tetragonal Ni2Rh4IrPt [P4/mmm] was studied in DFT-r2SCAN, where its L* equals 90, its color coordinate a* equals -1, its CIELAB yellow-blue coordinate b* equals 3 and its colour coordinate C* (CIELAB) equals 3.